DFT results

r2SCAN+rVV10 gives a surface O atom (bonded to H and 2 Hf, and to Zr of the adsorbate; 1.1 Å below the adsorbate-free surface's top heavy atom) beside the adsorbed product of the step O-H* + Zr(NMe2)4 → O-Zr(NMe2)3* + HNMe2 on amorphous HfO2 with 6.7 OH per nm² (coverage 0.84 per nm²) (remark: one small patch, and a learned potential made the glass; the product may have lower forms) a bond distance R(O–H) of 0.96 Å, a shortest O-Hf bond distance of 2.18 Å, a longest O–Hf bond length of 2.30 Å and a substrate–adsorbate bond distance d(O–Zr) of 2.49 Å.
r2SCAN+rVV10 predicts that an O atom (bonded to H and C) of intact adsorbed acetylacetone (enol) on clean hexagonal 4H-SiC(11-20) (surface concentration Γ = 0.93 nm⁻²) (remark: at best metastable, as a reacted form is lower) has a bond distance R(O–H) of 0.98 Å, a bond distance R(O–C) of 1.44 Å and a z coordinate relative to the highest non-hydrogen atom of the slab without adsorbate of 2.0 Å.
r2SCAN+rVV10 gives a surface O atom (bonded to H and Si, and to B of the adsorbate; donating an H bond to O; level with the adsorbate-free surface's top heavy atom) beside intact adsorbed BMe3 on Si(100)-(2×1) slab with one OH at the same end of every dimer in a row and one H at the opposite end (surface concentration Γ = 0.85 nm⁻²) (remark: the surface is metastable, as it has a lower form) a bond distance R(O–H) of 0.97 Å, a bond distance R(O–Si) of 1.71 Å, a substrate–adsorbate bond distance d(O–B) of 1.76 Å and a H-bond distance between its own H and the accepting O atom of 2.11 Å.
r2SCAN+rVV10 gives an O atom (in C2H6GaO; bonded to H and Ga, and to Ga of the surface; accepting an H bond from O) of the adsorbed product of the step O-GaEt2* + H2O → O-GaEt(OH)* + C2H6 (earlier: GaEt3 binds at O-H and loses Et as C2H6) on hydroxylated (010) surface of β-Ga2O3 with OH densities of 5.8 nm⁻² (terminal) and 5.8 nm⁻² (bridging) (surface concentration Γ = 0.73 nm⁻²) (remark: the product may have lower forms) a bond distance R(O–H) of 0.96 Å, a bond distance R(O–Ga) of 1.92 Å, a r(O_ads–Ga_surf) of 2.09 Å, a hydrogen-bond distance to the H of the donor O–H group of 1.83 Å and a z coordinate relative to the highest non-hydrogen atom of the slab without adsorbate of -0.4 Å.